Calculated properties

Formula	Case	Theory	Remark	ε∞,aa	High-frequency dielectric constant along b	Electronic (ion-clamped) permittivity along c
SrSnO3 with the perovskite structure	orthorhombic Pnma film, (110) epitaxy, isotropic in-plane strain 0%, pseudocubic axes b ≥ a	r2SCAN+rVV10	not checked against measurements; functionals give different space groups; from finite fields, so perhaps 2-3% low	3.98	3.95	3.86
Sn-substituted perovskite SrTiO3 (2 Sn on Ti sites per 8 formula units)	disorder modeled by one SQS, zero external stress, Cc space group, a ≤ b ≤ c in pseudocubic notation	DFT (PBEsol)	the same calculation in PBEsol on the r2SCAN+rVV10 structure missed its lab check	5.42	5.54	5.54
TiO2 (rutile phase, 8-f.u. supercell, 1 Ti replaced with Sn)	(110) thin film strained to match RuO2 in plane, space group C2/m, a ≤ b in the ideal rutile setting	DFT-LDA	the same calculation in PBEsol on the r2SCAN+rVV10 structure missed its lab check	7.06	7.06	8.08
Ruddlesden-Popper form of Sr2TiO4	(001) film clamped to the lattice of SrMoO3, space group Fmm2, the ideal Ruddlesden-Popper cell's axes a ≤ b	DFT (PBEsol)	the same calculation in PBEsol on the r2SCAN+rVV10 structure missed its lab check; its symmetry isn't settled	5.01	5.01	4.84
TiO2 (anatase, 8 f.u.) with Ti partially replaced by 1 Ca and 2 Ta	lowest-energy configuration found, zero stress, space group P1, axes of the ideal anatase cell with a ≤ b	DFT-LDA	the same calculation in PBEsol on the r2SCAN+rVV10 structure missed its lab check	5.93	5.77	5.29
anatase phase of TiO2	sp. gr. I41/amd, zero applied stress, in the ideal anatase basis with b ≥ a	PBEsol on r2SCAN+rVV10 geometries	this method missed its lab check	6.87	6.87	6.28
anatase TiO2 supercell of 16 formula units with 1 Ba substituting for Ti and 2 F for O	stress-free P-4m2 cell, most stable atomic arrangement found, axes from the ideal anatase unit cell (a ≤ b)	DFT-LDA	the same calculation in PBEsol on the r2SCAN+rVV10 structure missed its lab check	6.22	6.22	5.89
BaTiO3 with the perovskite structure	(001) film, -2% epitaxial strain, P4mm structure, pseudocubic cell with a ≤ b	DFT-LDA	the same calculation in PBEsol on the r2SCAN+rVV10 structure missed its lab check	6.46	6.46	5.65
Be-doped rutile TiO2 (1 Be on Ti sites and 1 on interstitial sites per 8 f.u.)	most stable configuration found, cell and ions fully relaxed, P1 symmetry, ideal rutile axes (a ≤ b)	DFT (PBEsol)	the same calculation in PBEsol on the r2SCAN+rVV10 structure missed its lab check; the rutile cell is partly reconstructed	6.29	6.26	7.13
GdScO3 with the perovskite structure	(001) film, +2% epitaxial strain, P21/m structure, pseudocubic cell with a ≤ b	PBEsol on r2SCAN+rVV10 geometries	this method missed its lab check	4.91	4.67	4.92
rutile TiO2 with 1 Ti replaced by Be and 1 by W in a supercell of 8 formula units	most stable configuration found, cell and ions fully relaxed, P1 symmetry, ideal rutile axes (a ≤ b)	PBEsol on r2SCAN+rVV10 geometries	this method missed its lab check; the rutile cell is partly reconstructed	6.36	6.39	6.79
rutile-type TiO2	(110) film strained 25% of the way to the lattice of SnO2, space group Imma, the ideal rutile cell's axes a ≤ b	PBEsol on r2SCAN+rVV10 geometries	this method missed its lab check; its symmetry isn't settled	7.26	7.26	8.70
BaSnO3 with the perovskite structure	(001) film, -1% epitaxial strain, I4/mcm structure, pseudocubic cell with a ≤ b	DFT-LDA	the same calculation in PBEsol on the r2SCAN+rVV10 structure missed its lab check; functionals give different space groups	4.73	4.73	4.77
rutile TiO2/SiO2 (110) superlattice	1 and 3 cation planes in turn, stress-free, space group Pmm2, the ideal rutile cell's axes a ≤ b	PBEsol on r2SCAN+rVV10 geometries	this method missed its lab check	4.34	4.34	4.90
(Ca, H) co-doped anatase TiO2 (1 Ca_Ti + 2 H_i in 16 f.u.)	lowest-energy configuration found, zero stress, space group C2, axes of the ideal anatase cell with a ≤ b	DFT-LDA	the same calculation in PBEsol on the r2SCAN+rVV10 structure missed its lab check	6.36	6.36	5.90
(111)-stacked superlattice of perovskite-structured SrTiO3 and LaAlO3	2/2 cation-layer repeat, stress σ = 0, SG P1, axes apc ≤ bpc ≤ cpc	DFT-LDA	the same calculation in PBEsol on the r2SCAN+rVV10 structure missed its lab check; functionals give different space groups	5.27	5.29	5.29
Zr-substituted perovskite SrTiO3 (1 Zr on Ti sites per 4 formula units)	(001) film coherently strained to LaNiO3, space group P4, pseudocubic axes with a ≤ b	DFT-LDA	the same calculation in PBEsol on the r2SCAN+rVV10 structure missed its lab check; for one orientation of the dopants	5.78	5.78	5.34
Ruddlesden-Popper form of Sr4Ti3O10	(001) film at 0% biaxial strain, space group Cmce, the ideal Ruddlesden-Popper cell's axes a ≤ b	DFT-LDA	the same calculation in PBEsol on the r2SCAN+rVV10 structure missed its lab check	5.76	5.76	5.53
(In, Li) co-doped anatase TiO2 (1 In_Ti + 1 Li_i in 8 f.u.)	most stable of the configurations considered, cell and ions relaxed without stress, Cm (No. 8), a ≤ b along the ideal anatase axes	PBEsol on r2SCAN+rVV10 geometries	this method missed its lab check	6.28	6.23	5.82
Ba-substituted perovskite SrZrO3 (6 Ba on Sr sites per 8 formula units)	unstressed P21/m structure, one quasi-random configuration, a ≤ b ≤ c in pseudocubic notation	DFT (PBEsol)	the same calculation in PBEsol on the r2SCAN+rVV10 structure missed its lab check	4.86	4.86	4.93
anatase TiO2 with 1 Hf for Ti in 8 formula units	stress-free, space group P-42m, the ideal anatase cell's axes a ≤ b	DFT-LDA	the same calculation in PBEsol on the r2SCAN+rVV10 structure missed its lab check	6.53	6.53	5.91
oxygen-deficient Al-doped rutile TiO2 (2 Ti-site Al and 1 O vacancy in 16 f.u.)	lowest-energy configuration found, (101) film under -2% biaxial strain, space group P1, ideal rutile axes	PBEsol on r2SCAN+rVV10 geometries	this method missed its lab check; the rutile cell can't hold a distortion that may lower it; for one orientation of the dopants	6.36	6.30	7.65
rutile TiO2 with 1 Ti replaced by Nd and 1 by Ta in a supercell of 8 formula units	most stable configuration found, cell and ions fully relaxed, P1 symmetry, ideal rutile axes (a ≤ b)	DFT-LDA	the same calculation in PBEsol on the r2SCAN+rVV10 structure missed its lab check; functionals give different forms of the rutile cell	6.28	6.25	7.21
Sn-substituted perovskite BaTiO3 (1 Sn on Ti sites per 8 formula units)	R3m, stress-free, axes apc ≤ bpc ≤ cpc	PBEsol on r2SCAN+rVV10 geometries	this method missed its lab check	5.68	5.68	5.68